- Co (cobalt) (P63/mmc, No. 194), freestanding 2.98 nm thick membrane with (10-10) surface orientation, made, 28 atomic layers, both faces Co-terminated and cut 0.71 Å above the next layer, 300 K, current along [1-210], by projection on atomic spheres: GGA-PBEsol (remark: a lower magnetic state may have been missed) share of the ballistic conductance (layer 13 from the top) 3.5 %, share of the ballistic conductance (layer 14 from the top) 3.5 %
- PtAl (P213), free-standing 1.22 nm thick (100) film, 10 atomic layers, both faces Al/Pt-terminated and cut 0.92 Å above the next Al/Pt layer, with 4.2 H atoms/nm² adsorbed in an ordered layer on the top face, 300 K, current along the less conductive in-plane <100> axis, by projection on atomic spheres: r²SCAN share of the ballistic conductance (on the adsorbed H) 0.9 %, share of the ballistic conductance (layer 1 from the top, Al/Pt) 10.8 %, share of the ballistic conductance (layer 2 from the top, Al/Pt) 12.1 %, share of the ballistic conductance (layer 3 from the top, Al/Pt) 8.9 %, share of the ballistic conductance (layer 4 from the top, Al/Pt) 10.0 %, share of the ballistic conductance (layer 5 from the top, Al/Pt) 8.1 %